First-principles data

## trigonal HgGaPaBr₆ in P3̄1c, No. 163
r²SCAN+rVV10 results
hull distance: 114 meV/atom
cohesion energy: 3.27 eV atom⁻¹
theoretical density: 4.78 g/cm3
formation enthalpy with spin-orbit coupling: -1.102 eV atom⁻¹

## orthorhombic AgAlF₅ in Immm, No. 71
r²SCAN shifted to the HSE06 gap results
refractive index at 589 nm for light polarized along a: 1.58
refractive index for 589 nm light polarised parallel to the b-axis: 1.52
real part of the refractive index for E ∥ c at 589 nm: 1.64

## monoclinic RbLiPuBr₅ in C2/c, No. 15
r²SCAN+U results
Rb 4p orbital occupancy per atom: 6.0
occupied Rb 4p band center relative to the valence band maximum: -9.89 eV
Pu 6d orbital occupancy per atom: 1.8
Pu 5f orbital occupancy per atom: 5.2
occupied Pu 5f band center relative to the valence band maximum: -0.59 eV
Br 4p orbital occupancy per atom: 5.5

## tetragonal MgIn₉Bi₂ in P4/mmm, No. 123
r²SCAN results
electric field gradient V_zz at Mg: 0.17 ×10²¹ V/m²
electric field gradient asymmetry η at the magnesium nucleus: 0.00
magnitude of e²qQ/h at the Mg site: 0.831 MHz
highest nuclear quadrupole resonance frequency of magnesium: 0.249 MHz
electric field gradient V_zz at Bi: 14.1 ×10²¹ V/m²
electric field gradient asymmetry η at the bismuth nucleus: 0.00

## tetragonal CrPd₁₂In₃ in P4/mmm, No. 123
r²SCAN results
total magnetic moment per atom: 0.00 μB per atom

## sillimanite (Al₂SiO₅) in Pnma, No. 62
r²SCAN results
11 component of the elastic stiffness tensor in Voigt notation: 228 GPa
12 component of the elastic stiffness tensor in Voigt notation: 126 GPa
13 component of the elastic stiffness tensor in Voigt notation: 108 GPa
22 component of the elastic stiffness tensor in Voigt notation: 416 GPa
23 component of the elastic stiffness tensor in Voigt notation: 94.5 GPa
33 component of the elastic stiffness tensor in Voigt notation: 301 GPa

## monoclinic Tl₅InCl₆ in C2/m, No. 12
r²SCAN+rVV10 results
average Tl Bader charge: 0.73 e
average In Bader charge: 0.79 e
average Cl Bader charge: -0.74 e

## Li3Hg in Fm-3m
r²SCAN results
average volume of lithium atoms by Bader partitioning: 4.0 Å³
average volume of mercury atoms by Bader partitioning: 56.8 Å³